DFT results

Q: What does DFT-r2SCAN give for H4Mg2Os (space group Cmcm)?
A: The splitting of the top two valence bands is 0.13 eV.

Q: What does r2SCAN+rVV10 give for Cs3KTh2S6 (space group C2/m)?
A: The splitting of the top two valence bands is 0.05 eV.